First-principles data

hcp Ru(0001) / AlNi-terminated Cmmm Ni5Al3(001) junction, bottom-up sequence, lattice matching 15:4 (surface cells), largest strain 2.7%, in-plane rotation of close-packed rows 14° per successive crystal
functional: PBEsol
remark: the same calculation in r2SCAN missed its lab check; an idealized interface
work of adhesion between lower Ru and upper Ni5Al3: 4.29 J m-2

V(110)/Ir(111) bcc/fcc interface, bottom layer first, 15 lower to 14 upper surface cells, strain at most 1.8%, close-packed rows parallel
functional: RPBE
remark: the same calculation in r2SCAN missed its lab check; an idealized interface
Wad of the V/Ir interface with V below: 5.47 J m-2

N-terminated rock-salt TaN(111) / CsCl-type NiAl(110) junction, bottom-up sequence, lattice matching 11:8 (surface cells), largest strain 1.8%, in-plane rotation of close-packed rows 8° per successive crystal
functional: RPBE
remark: the same calculation in r2SCAN missed its lab check; an idealized interface; a layer is distorted or partly rebuilt; counted to the lower form of the bare face
work of adhesion between TaN (bottom) and NiAl (top): 0.95 J m-2

two CsCl-type RuAl(110) crystals separated by 7 atomic planes of rock-salt TaN(111) with N termination, stack listed bottom to top, 8:12:8 surface unit cells, maximum strain 3%, twist between close-packed rows of successive crystals 7° then 7°
functional: r2SCAN
remark: this method missed its lab check; an idealized interface; a layer is distorted or partly rebuilt; counted to the lower form of the bare face; it has moments that may be an artifact
Wad of the TaN on the lower RuAl: 1.68 J m-2

L12 Al3Sc(111) / 7 atomic planes of N-terminated rock-salt TaN(111) / L12 Al3Sc(111) junction, stack listed bottom to top, 4:13:4 surface unit cells, maximum strain 2.1%, twist between close-packed rows of successive crystals 14° then 14°, leads aligned
functional: PBEsol
remark: the same calculation in r2SCAN missed its lab check; an idealized interface
Wad of the TaN on the lower Al3Sc: 2.01 J m-2

fcc Al(111)/TaN(111)/fcc Al(111) junction with 7 atomic layers of N-terminated rock-salt TaN, stack listed bottom to top, 16:13:16 surface unit cells, maximum strain 0.5%, twist between close-packed rows of successive crystals 14° then 14°, leads aligned
functional: PBEsol
remark: the same calculation in r2SCAN missed its lab check; an idealized interface; a layer is distorted or partly rebuilt; this functional has a lower form; counted to the lower form of the bare face
work of adhesion Wad between the bottom Al layer and the TaN: 1.68 J m-2